DFT results

Crystal	Symmetry	Method	Result
V3Pd5	Cmmm	r2SCAN	V 3d electron count per atom (filled states) 3.7; barycentre of the filled part of the V 3d band referenced to the Fermi energy -1.76 eV; Pd 4d electron count per atom (filled states) 9.3; barycentre of the filled part of the Pd 4d band referenced to the Fermi energy -3.47 eV
pyrochlore Ce₂La₂O₇	-	r2SCAN	Ce 4f electron count per atom (filled states) 0.9; mean energy of the filled cerium 4f states measured from the valence band edge -0.84 eV; O 2p electron count per atom (filled states) 4.7; mean energy of the filled oxygen 2p states measured from the valence band edge -1.41 eV
La₉Ru₂Ir₄ intermetallic	P-3c1	r2SCAN	Ir 5d electron count per atom (filled states) 8.0; barycentre of the filled part of the Ir 5d band referenced to the Fermi energy -2.50 eV
Pt2Te2Se	R-3m	r²SCAN+rVV10	Se 4p electron count per atom (filled states) 4.4; barycentre of the filled part of the Se 4p band referenced to the Fermi energy -3.79 eV
Bi₄B₄O₁₄	P-1	r2SCAN	O 2p electron count per atom (filled states) 4.8; mean energy of the filled oxygen 2p states measured from the valence band edge -3.18 eV
AgMgS₂O₈	P2₁/c	r2SCAN	Ag 4d electron count per atom (filled states) 9.4; mean energy of the filled silver 4d states measured from the valence band edge -2.76 eV; S 3p electron count per atom (filled states) 1.2; mean energy of the filled sulfur 3p states measured from the valence band edge -6.76 eV; O 2p electron count per atom (filled states) 4.9; mean energy of the filled oxygen 2p states measured from the valence band edge -3.56 eV
BaSnNb₂O₈ (barium tin niobium oxide)	C2/m	r2SCAN	Nb 4d electron count per atom (filled states) 2.7; mean energy of the filled niobium 4d states measured from the valence band edge -2.65 eV; O 2p electron count per atom (filled states) 4.9; mean energy of the filled oxygen 2p states measured from the valence band edge -1.62 eV
ordered Rb₀.₅K₀.₅ReO₄	C2/m	r2SCAN	O 2p electron count per atom (filled states) 4.7; mean energy of the filled oxygen 2p states measured from the valence band edge -1.61 eV